With DFT (PBE), we obtain for a neutral Bi vacancy (6-fold site) in Sc2GaBi3 (P-6m2) (24-atom simulation cell) an electronic density of states near the Fermi level (within about 0.4 eV) of 0.638 states/eV per atom.

With rev-vdW-DF2, we obtain for Sc replacing Mo in MoTaTe4 (P-6m2) (sublattice concentration 1/4) (remark: doubtful: the cells may differ in a second way, such as a distortion that only some of them made, so their differences needn't come from the stated change) an electronic density of states near the Fermi level (within about 0.4 eV) of 0.721 states/eV per atom.

Calculations on Cl replacing S in a sheet of HfSnS2Se2 (x_Cl = 12.5%) with r2SCAN meta-GGA yield an electronic density of states near the Fermi level (within about 0.4 eV) of 0.101 states/eV per atom.

With r2SCAN meta-GGA, we obtain for a neutral Si vacancy (next to 2 Si, 4 Ti and 2 Zr) in ZrTi3Si8 (Amm2) (36-atom cell) an electronic density of states near the Fermi level (within about 0.4 eV) of 0.284 states/eV per atom.